Task: estimate the binary-encounter-Bethe (BEB) theory on G0W0 levels//ωB97X-D3(BJ) result for gaseous La(NHMe)3 (name: tris(methylamido)lanthanum) (remark: not checked against measurements).
Answer: total electron-impact ionization cross section at 8 eV 0.0813 Å², total electron-impact ionization cross section at 10 eV 1.28 Å², total electron-impact ionization cross section at 12 eV 3.02 Å², total electron-impact ionization cross section at 15 eV 5.80 Å², total electron-impact ionization cross section at 20 eV 11.0 Å² and total electron-impact ionization cross section at 30 eV 18.2 Å²